OFR2 run on MnPdCo3Ni3 (Pm) (remark: doubtful: it includes the strain energy of another functional's geometry) finished: mixing enthalpy with respect to P-6m2 MnPdNi6 and P-6m2 MnPdCo6 = 6.621 meV per atom